When hexagonal PdBaO₃ (P6₃mc) is calculated with TPSS (remark: doubtful), the directional harmonic mean hole mass ⟨1/mh*⟩⁻¹ is 3.186 m_0.

When triclinic C₃NH₅Br (P1̄) is calculated with DFT-r2SCAN (remark: doubtful), the directional harmonic mean hole mass ⟨1/mh*⟩⁻¹ is 3.468 m_0.

When Ba2CaF6 (Immm) is calculated with r²SCAN-L (remark: doubtful), the directional harmonic mean hole mass ⟨1/mh*⟩⁻¹ is 4.872 m_0.

When orthorhombic AgLi₂KI₄ (Aem2) is calculated with HISS, the directional harmonic mean hole mass ⟨1/mh*⟩⁻¹ is 2.383 m_0.

When chalcopyrite CdSiAs₂ is calculated with r²SCAN+D4, the directional harmonic mean hole mass ⟨1/mh*⟩⁻¹ is 0.161 m_0.

We ran DFT-HSE06 on tetragonal SnHfO₄ (I4₁/amd) (remark: doubtful) and found that its directional harmonic mean hole mass ⟨1/mh*⟩⁻¹ is 1.568 m_0.

When monoclinic SnGeSSe (P2₁/m) is calculated with r²SCAN+rVV10, the directional harmonic mean hole mass ⟨1/mh*⟩⁻¹ is 0.326 m_0.

When triclinic NbTaLi₆O₈ (P1̄) is calculated with DFT-r2SCAN, the directional harmonic mean hole mass ⟨1/mh*⟩⁻¹ is 1.311 m_0.